Simulation summary

| Crystal | Symmetry | Theory | Energy of formation [eV per atom] |
|---|---|---|---|
| IrWO5 | Cc | r2SCAN+rVV10 | -1.7 |